{"formula": "tetragonal VNi6In", "sg": "P4/mmm, No. 123", "case": "neutral indium vacancy, 32-atom simulation cell", "xc": "HSE12s", "DOS near EF (about ±0.4 eV) [states/eV per atom]": 0.501}
{"formula": "tetragonal SrMg5", "sg": "P4/mmm, No. 123", "case": "neutral strontium vacancy, 54-atom simulation cell", "xc": "DFT (PBEsol)", "DOS near EF (about ±0.4 eV) [states/eV per atom]": 0.517}
{"formula": "2H-NbS2", "sg": "P63/mmc", "case": "P substituting for S, 2.78% P", "xc": "HSE06+D3(BJ)", "remark": "doubtful: the cells may differ in a second way, such as a distortion that only some of them made, so their differences needn't come from the stated change", "DOS near EF (about ±0.4 eV) [states/eV per atom]": 0.365}
{"formula": "orthorhombic BaZn2", "sg": "Imma, No. 74", "case": "substitutional strontium impurity at the barium site, 1/8 substitution", "xc": "hybrid DFT (HSE06)", "DOS near EF (about ±0.4 eV) [states/eV per atom]": 0.579}
{"formula": "orthorhombic CrRu3", "sg": "Imm2, No. 44", "case": "neutral chromium vacancy, 36-atom simulation cell", "xc": "r²SCAN+rVV10", "DOS near EF (about ±0.4 eV) [states/eV per atom]": 0.928}
{"formula": "monoclinic YZn12", "sg": "C2/m, No. 12", "case": "substitutional gallium impurity at the zinc site (site 3 of 3), 1/24 substitution", "xc": "DFT (PBEsol)", "DOS near EF (about ±0.4 eV) [states/eV per atom]": 0.212}
{"formula": "Pt2Ni8Ga", "sg": "C2/m", "xc": "hybrid DFT (HSE06)", "DOS near EF (about ±0.4 eV) [states/eV per atom]": 0.342, "degree of spin polarisation around EF [%]": -30.04, "maximum local spin moment [μ_B]": 1.089}
{"formula": "tetragonal Ca4Al2N", "sg": "I41/amd, No. 141", "xc": "DFT (LDA)", "DOS near EF (about ±0.4 eV) [states/eV per atom]": 0.390}
{"formula": "orthorhombic TaV2Ni", "sg": "Ama2, No. 40", "xc": "HSE12s", "DOS near EF (about ±0.4 eV) [states/eV per atom]": 0.807}
{"formula": "tetragonal SrCuAlN", "sg": "P4/nmm, No. 129", "xc": "SOGGA11", "DOS near EF (about ±0.4 eV) [states/eV per atom]": 0.269}
{"formula": "orthorhombic Ni2InSn", "sg": "Pmm2, No. 25", "xc": "DFT (PBEsol)", "DOS near EF (about ±0.4 eV) [states/eV per atom]": 0.512}
{"formula": "rhombohedral TaNb5C3", "sg": "R3, No. 146", "case": "substitutional titanium impurity at the tantalum site, 1/4 substitution", "xc": "r²SCAN+SOC", "DOS near EF (about ±0.4 eV) [states/eV per atom]": 0.415}